Simulation summary

vdW-DF-C09 run on (10-11) Pt4Ag surface in R-3m, #166, 9.5 Å thick (remark: doubtful: it includes the strain energy of another functional's geometry) finished: γ_surf = 2.34 J m-2
LDA run on (110) Ta8Sn surface in I4/mmm, #139, 20.8 Å thick finished: mean density of states in a window of roughly ±0.2 eV centred on E_F = 1.089 states/eV per atom